First-principles data

Within r²SCAN+rVV10 with HSE06 band edges, C on S's site in wurtzite CdS [P63mc] is found to have a zero-phonon line energy E_ZPL for capture of a hole by the defect with charge -1 of 1.15 eV, a reorganization energy for hole capture by the q = -1 defect of 0.41 eV, a mean phonon energy E_ph for capture of a hole by the -1 charge state of 22 meV, a Huang–Rhys factor (lower bound) for hole capture in the -1 charge state of 19.1, a classical barrier ΔE_b for non-radiative hole capture in the -1 charge state of 0.33 eV and a PL band width W(300 K) for hole capture by the -1 state of 0.35 eV.
SiClN(C(CH3)(NCH3))(CH3) adsorbed on Ni/Si-terminated NiSi(010) (axes b < a < c) was studied in rev-vdW-DF2 (remark: some starts fell apart, so it may be short-lived), where its net charge of the adsorbed species by Bader analysis equals -1.16 e, its ΔWF on adsorption, 1.16 nm² per adsorbate equals -0.44 eV and its highest harmonic vibrational frequency of the adsorbate equals 3042 cm⁻¹.